r2SCAN predicts that an O atom (bonded to 1 In and 2 Ga; 3.31 Å from the defect) at an O vacancy holding one H (charge -1; as H on metal; the missing O was bonded to 3 In and 1 Ga; nearest metals Ga at 2.0 Å, Ga at 2.2 Å, In at 2.3 Å, In at 2.3 Å and In at 2.9 Å) in non-crystalline InGaZnO$_4$ (remark: such values missed their lab check; a learned potential made the glass; metals trap two of the electrons, and in HSE06 such forms are almost never as stable as charge +1; includes a lasting rearrangement of the glass) has a ¹⁷O NMR quadrupolar coupling parameter C_Q of -4.36 MHz and an asymmetry η$_Q$ of the quadrupole coupling tensor of 0.72.